Q: What does PBEsol give for ZnSrC₂O₆ (R-3)?
A: The total (electronic + ionic) dielectric constant is 12.

Q: What does PBEsol give for the MnRbCs₂O₄(100) surface (Imm2) (6.3 Å film)?
A: The net spin moment is 0.2 μB/atom.